{"compound": "a-SiO2 with a surface OH coverage of 4.1 per nm²", "system": "reaction [C7H5O2]* + Ru(tmm)(CO)3 → [C7H5O2]Ru(tmm)(CO)2* + CO (Ru(tmm)(CO)3 = tricarbonyl(trimethylenemethane)ruthenium) at a full inhibitor layer of benzoic acid (bound by PhCOOH + OH* → C7H5O2* + H2O; 3.4 per nm²), 1.45 nm² slab cell, gas phase at 10 Pa", "method": "transition-state theory on HSE06-D3(BJ)//r²SCAN+rVV10", "remark": "not checked against measurements; one patch of a glass that a learned potential made; the slab has a lower form; with estimated vibrations", "Arrhenius activation energy referenced to the adsorbed state at 250 °C [eV]": 1.92, "decadic logarithm of the rate coefficient in s⁻¹ for reaction out of the adsorbed state at 250 °C": -6.6, "log10 k_r (reverse reaction, k_r in s⁻¹) at 250 °C": 8.1, "log10 of the fraction of impinging molecules that react at 250 °C": -19.8}
{"compound": "pristine Cu(110)", "system": "reaction Ru(tmm)(CO)3 → Ru(tmm)(CO)2* + CO* (Ru(tmm)(CO)3 = tricarbonyl(trimethylenemethane)ruthenium) at a full inhibitor layer of aniline (bound by aniline → C6H6N* + ½ H2; 3.7 per nm²), 1.08 nm² slab cell, gas phase at 10 Pa", "method": "transition-state theory on rev-vdW-DF2//r²SCAN+rVV10", "remark": "not checked against measurements; from a constrained structure, not a true saddle; with estimated vibrations", "Arrhenius activation energy referenced to the adsorbed state at 250 °C [eV]": 1.29, "decadic logarithm of the rate coefficient in s⁻¹ for reaction out of the adsorbed state at 250 °C": 0.1, "log10 k_r (reverse reaction, k_r in s⁻¹) at 250 °C": 5.5, "log₁₀ of the forward reaction rate per surface site (s⁻¹) at 250 °C, back reaction ignored": -9.4}
{"compound": "bare TiN(100)", "system": "reaction [C6H6N]* + CCTBA → [C6H6N]Co2(CO)5(C6H10)* + CO (CCTBA = dicobalt hexacarbonyl tert-butylacetylene) at a full inhibitor layer of aniline (bound by aniline → C6H6N* + ½ H2; 4.5 per nm²), 1.78 nm² cell, gas at 10 Pa", "method": "transition-state theory on rev-vdW-DF2//r²SCAN+rVV10", "remark": "not checked against measurements; from a constrained structure, not a true saddle; with estimated vibrations", "decadic logarithm of the rate coefficient in s⁻¹ for reaction out of the adsorbed state at 250 °C": -44.9}
{"compound": "a-HfO2 with a surface OH coverage of 6.7 per nm²", "system": "reaction [C4H9S]* + GaMe3 → Me* + [C4H9S]GaMe2 (GaMe3 = trimethylgallium) at a full inhibitor layer of butanethiol (bound by BuSH + OH* → C4H9S* + H2O; 3.3 per nm²), less one molecule per cell,, 1.19 nm² slab cell, gas phase at 10 Pa", "method": "transition-state theory on ωB97M-V//r²SCAN+rVV10", "remark": "not checked against measurements; no saddle was found; one patch of a glass that a learned potential made; the products lie above the transition state; with estimated vibrations", "log10 of the net rate per site in s⁻¹ at 150 °C, ignoring competing reactions": -16.6, "log10 of the net rate per site in s⁻¹ at 250 °C, ignoring competing reactions": -12.3, "log10 of the net rate per site in s⁻¹ at 350 °C, ignoring competing reactions": -9.4}
{"compound": "bare Co(0001)", "system": "reaction Ru(EtCp)2 → C14H17Ru* + H* (by C-H scission; Ru(EtCp)2 = bis(ethylcyclopentadienyl)ruthenium) at a full inhibitor layer of butylphosphonic acid (bound by BuPO3H2 → PC4H10O3* + ½ H2; 5.4 per nm²), less one molecule per cell,, 1.47 nm² cell", "method": "optB88-vdW//r²SCAN+rVV10", "remark": "not checked against measurements", "transition-state energy relative to the separated reactants [eV]": 1.40, "activation barrier relative to the adsorbed state [eV]": 2.37, "transition-state energy difference between the inhibited and uninhibited surfaces (inhibited − uninhibited, each at its best site) [eV]": 1.85, "reaction energy before product desorption, relative to the separated reactants [eV]": 1.04}
{"compound": "amorphous Al2O3 with 7.2 OH per nm²", "system": "reaction O-H* + MoO2Cl2 → O-MoO2Cl* + HCl at a full inhibitor layer of pinacolborane (bound by HBpin + H* → BC6H12O2* + H2; 2.7 per nm²), 1.11 nm² cell", "method": "rev-vdW-DF2//r²SCAN+rVV10", "remark": "not checked against measurements; one patch of a glass that a learned potential made; the slab has a lower form", "reaction energy before product desorption, relative to the separated reactants [eV]": 0.27, "reaction energy to the fully separated products, referenced to the separated reactants [eV]": 0.30}
{"compound": "pristine Mo(110)", "system": "triisobutylaluminium adsorbed on a full inhibitor layer of aniline (bound by aniline → C6H6N* + ½ H2; 2.6 per nm²), in-plane cell area 1.54 nm²", "method": "transition-state theory on rev-vdW-DF2//r²SCAN+rVV10", "remark": "not checked against measurements; with estimated vibrations", "Arrhenius E_a for molecular desorption at 250 °C [eV]": 0.88, "decadic logarithm of the molecular desorption rate constant in s⁻¹ at 150 °C": 8.9, "decadic logarithm of the molecular desorption rate constant in s⁻¹ at 250 °C": 10.9, "decadic logarithm of the molecular desorption rate constant in s⁻¹ at 350 °C": 12.3}
{"compound": "pristine Ru(0001)", "system": "reaction CCTBA → C12H9Co2O6* + H* (by C-H scission; CCTBA = dicobalt hexacarbonyl tert-butylacetylene) at a full inhibitor layer of aniline (bound by aniline → C6H6N* + ½ H2; 1.9 per nm²), less one molecule per cell,, 1.57 nm² slab cell, gas phase at 10 Pa", "method": "transition-state theory on optB88-vdW//r²SCAN+rVV10", "remark": "not checked against measurements; with estimated vibrations", "log10 of the net rate per site in s⁻¹ at 150 °C, ignoring competing reactions": 4.1, "log10 of the net rate per site in s⁻¹ at 250 °C, ignoring competing reactions": 4.1, "log10 of the net rate per site in s⁻¹ at 350 °C, ignoring competing reactions": 4.0}
{"compound": "bare Pt(111) versus amorphous SiO2 with 4.1 OH per nm²", "system": "initial uptake of (1,3-cyclohexadiene)(p-cymene)ruthenium with no inhibitor, precursor at 10 Pa", "method": "transition-state theory on r²SCAN+rVV10 (no better than guessing on published processes)", "remark": "this method missed its lab check on sticking probabilities; first steps on ideal surfaces, not a film's selectivity; one patch of a glass that a learned potential made; the limits are for a further step that takes 1 s or no time; the slab has a lower form; this approach missed its lab check on selectivity; uptake on Pt(111) may be too high; uptake on SiO2 may be too low", "lower limit of log_10[R_uptake(Pt(111))/R_uptake(SiO2)] at 150 °C": 1.3, "lower limit of log_10[R_uptake(Pt(111))/R_uptake(SiO2)] at 250 °C": 2.3, "lower limit of log_10[R_uptake(Pt(111))/R_uptake(SiO2)] at 350 °C": 3.1, "upper bound of log_10(r_Pt(111)/r_SiO2), r = uptake rate, at 150 °C": 7.1, "upper bound of log_10(r_Pt(111)/r_SiO2), r = uptake rate, at 250 °C": 9.6, "upper bound of log_10(r_Pt(111)/r_SiO2), r = uptake rate, at 350 °C": 11.3}
{"compound": "Si0.5Ge0.5(100), with OH on each dimer's Si and H on its Ge, on alternate sides of the row", "system": "reaction Ge-H* + MoOCl4 → Ge-(MoOCl4·H)*, 1.22 nm² cell", "method": "rev-vdW-DF2//r²SCAN+rVV10", "remark": "r2SCAN+rVV10 missed its lab check on barriers; an electron probably moves on adsorption; one random arrangement of the alloy", "activation barrier relative to the adsorbed state [eV]": 1.14}
{"compound": "amorphous MoO3 with 4.1 OH per nm² (a model of molybdenum's native oxide), carrying the product of MoOCl4 → MoOCl3* + Cl*", "system": "H2 adsorbed, in-plane cell area 1.46 nm²", "method": "ωB97M-V//r²SCAN+rVV10", "remark": "not checked against measurements; one patch of a glass that a learned potential made; the precursor's own reaction is doubtful", "non-dissociative adsorption energy (negative if bound) [eV]": -0.03}
{"compound": "bare W(110)", "system": "reaction [C2H5S]* + HfCp(NMe2)3 → NMe2* + [C2H5S]Hf(C5H5)(NMe2)2 (HfCp(NMe2)3 = (cyclopentadienyl)tris(dimethylamido)hafnium) at a full inhibitor layer of ethanethiol (bound by EtSH → C2H5S* + ½ H2; 6.1 per nm²), 1.48 nm² cell, gas at 10 Pa", "method": "transition-state theory on optB88-vdW//r²SCAN+rVV10", "remark": "not checked against measurements; from a constrained structure, not a true saddle; with estimated vibrations", "decadic logarithm of the rate coefficient in s⁻¹ for reaction out of the adsorbed state at 250 °C": -54.8}
{"compound": "bare β-Mo2N(001)", "system": "tetrakis(dimethylamido)hafnium adsorbed, in-plane cell area 1.44 nm²", "method": "RPBE//r²SCAN+rVV10", "remark": "not checked against measurements; its electronic state is in doubt; r2SCAN+rVV10's magnetism here may be an artefact; the slab has a lower form", "non-dissociative adsorption energy (negative if bound) [eV]": -0.01}
{"compound": "AlN(0001), with NH2 on three in four of the top Al atoms and NH3 on the rest, carrying the product of Ru(chd)(CO)3 → Ru(chd)(CO)2* + CO", "system": "reaction Ru(chd)(CO)2* + H2 → Ru(chd)(CO)2(H2) (which leaves the surface), 1.00 nm² slab cell, gas phase at 10 Pa", "method": "transition-state theory on HSE06-D3(BJ)//r²SCAN+rVV10", "remark": "not checked against measurements; a barrierless path may exist; the polar slab has an unscreened field; the surface rearranged as it relaxed", "log10 of the net rate per site in s⁻¹ at 150 °C, ignoring competing reactions": 1.9, "log10 of the net rate per site in s⁻¹ at 250 °C, ignoring competing reactions": 2.5, "log10 of the net rate per site in s⁻¹ at 350 °C, ignoring competing reactions": 2.9, "log10 of the net rate per site in s⁻¹ at 450 °C, ignoring competing reactions": 3.2}
{"compound": "Si(100)-(2×1), with one H on each dimer atom, carrying the product of Si-H* + Ru(C6H6)(chd) → Si-Ru(C6H6)(chd·H)*", "system": "reaction Ru(C6H6)(chd·H)* + H2 → Ru(chd·H)(H2)* + C6H6 (with the co-reactant's H-H bond parted), 1.18 nm² slab cell, gas phase at 10 Pa", "method": "transition-state theory on rev-vdW-DF2//r²SCAN+rVV10", "remark": "not checked against measurements; a higher saddle may lie on the way; a lower path may exist; with estimated vibrations", "log10 of the net rate per site in s⁻¹ at 150 °C, ignoring competing reactions": -6.9, "log10 of the net rate per site in s⁻¹ at 250 °C, ignoring competing reactions": -4.8, "log10 of the net rate per site in s⁻¹ at 350 °C, ignoring competing reactions": -3.4, "log10 of the net rate per site in s⁻¹ at 450 °C, ignoring competing reactions": -2.3}
{"compound": "amorphous WO3 with 4.1 OH per nm² (a model of tungsten's native oxide), carrying the product of MoO2(acac)2 → MoO2(acac)* + acac*", "system": "reaction MoO2(acac)* + H2 → (MoO2(acac)·H2)* (with its H-H bond parted), 1.46 nm² slab cell, gas phase at 10 Pa", "method": "transition-state theory on rev-vdW-DF2//r²SCAN+rVV10", "remark": "not checked against measurements; a spin crossing wasn't calculated; one patch of a glass that a learned potential made; other bonds change too; the path was followed in a higher electronic state; the precursor's own reaction is doubtful; with estimated vibrations", "log10 of the net rate per site in s⁻¹ at 150 °C, ignoring competing reactions": -16.0, "log10 of the net rate per site in s⁻¹ at 250 °C, ignoring competing reactions": -13.0, "log10 of the net rate per site in s⁻¹ at 350 °C, ignoring competing reactions": -12.6, "log10 of the net rate per site in s⁻¹ at 450 °C, ignoring competing reactions": -12.4}
{"compound": "native oxide of Co metal (wurtzite CoO(0001) model, 5.7 bridging OH groups per nm²)", "system": "reaction C6H11O* + H2O → C6H12O + OH* at a full inhibitor layer of 3-hexyne (bound by hexyne + H* → C6H11*; 2.8 per nm²), 1.40 nm² slab cell, gas phase at 10 Pa", "method": "transition-state theory on r²SCAN+rVV10", "remark": "this method missed its lab check on layers' densities and losses; a higher saddle may lie on the way; the top comes before the co-reactant splits", "log10 k_r (reverse reaction, k_r in s⁻¹) at 250 °C": 9.8, "log10 of the fraction of impinging molecules that react at 250 °C": -8.0}
{"compound": "4H-SiC(0001) surface with one OH group bonded to each topmost Si", "system": "reaction O-H* + Hf(OtBu)4 → O-Hf(OtBu)3* + tBuOH (Hf(OtBu)4 = tetrakis(tert-butoxo)hafnium), in-plane cell area 1.80 nm²", "method": "optB88-vdW//r²SCAN+rVV10", "remark": "not checked against measurements; on the hexagonally stacked one of this polytype's two terraces", "reaction energy to the fully separated products, referenced to the separated reactants [eV]": -1.60}
{"compound": "pristine Ta(110)", "system": "reaction SiMe3(NMe2) → C5H14NSi* + H* (by C-H scission; SiMe3(NMe2) = (dimethylamino)trimethylsilane), in-plane cell area 1.23 nm²", "method": "r²SCAN+rVV10", "Bader charge of the reacting Ta atom at the transition state [e]": 0.05, "Bader charge of the reacting C atom at the transition state [e]": -1.02, "Bader charge of the reacting H atom at the transition state [e]": -0.20}
{"compound": "bare cubic TaN(100), distorted", "system": "reaction Hf(NMe2)4 → Hf(NMe2)3* + NMe2* (Hf(NMe2)4 = tetrakis(dimethylamido)hafnium) at a full inhibitor layer of aniline (bound by aniline → C6H6N* + ½ H2; 3.9 per nm²), less one molecule per cell,, 1.54 nm² cell", "method": "rev-vdW-DF2//r²SCAN+rVV10", "remark": "not checked against measurements; a structure isn't fully relaxed; from a constrained structure, not a true saddle; its electronic state is in doubt; the ideal slab's distortion is peculiar to this cell; the true top may be higher", "transition-state energy relative to the separated reactants [eV]": 2.50, "activation barrier relative to the adsorbed state [eV]": 3.33, "transition-state energy difference between the inhibited and uninhibited surfaces (inhibited − uninhibited, each at its best site) [eV]": 4.99}
{"compound": "β-Si3N4(0001) with 6.0 OH and 6.0 NH per nm², carrying the product of O-H* + RuCp2 → O-Ru(C5H5)* + CpH", "system": "reaction Ru(C5H5)* + H2 → RuH(C5H5)* + H* (with that H on an atom that held the fragment), 1.50 nm² slab cell, gas phase at 10 Pa", "method": "transition-state theory on rev-vdW-DF2//r²SCAN+rVV10", "remark": "not checked against measurements; a higher saddle may lie on the way; an unconfirmed saddle; from a constrained structure, not a true saddle; the product can fall back, so it assumes a further step that takes 1 s; the slab has a lower form", "log10 of the net rate per site in s⁻¹ at 150 °C, ignoring competing reactions": -12.2, "log10 of the net rate per site in s⁻¹ at 250 °C, ignoring competing reactions": -12.0, "log10 of the net rate per site in s⁻¹ at 350 °C, ignoring competing reactions": -11.9, "log10 of the net rate per site in s⁻¹ at 450 °C, ignoring competing reactions": -11.8}
{"compound": "pristine Pt(111)", "system": "H2O adsorbed on a full inhibitor layer of bis(dimethylamino)dimethylsilane (bound by SiMe2(NMe2)2 → SiC6H17N2* + ½ H2; 1.2 per nm²), 1.67 nm² slab cell, gas phase at 10 Pa", "method": "transition-state theory on r²SCAN+rVV10", "remark": "this method missed its lab check on layers' densities and losses", "log₁₀ of the equilibrium fractional surface coverage of the undissociated molecule at 250 °C, reactions excluded": -4.9}
{"compound": "a-InGaZnO4 with a surface OH coverage of 6.9 per nm²", "system": "bis(cyclopentadienyl)ruthenium adsorbed, in-plane cell area 1.16 nm²", "method": "rev-vdW-DF2//r²SCAN+rVV10", "remark": "not checked against measurements; one patch of a glass that a learned potential made; the slab has a lower form", "non-dissociative adsorption energy (negative if bound) [eV]": -0.85}